Computed values

Compound	Method	Magnetization μ_0M (r2SCAN) [T]
Heusler ScCo2Sn	r²SCAN	0.00